DFT results

Co(cyclo[C(CHCH3)CHCHCHCH])(EtCp) adsorbed on Al/Co-terminated CoAl(110)
functional: rev-vdW-DF2
longest cobalt-carbon bond length in the adsorbate: 2.12 Å
C–H bond distance in the adsorbate: 1.25 Å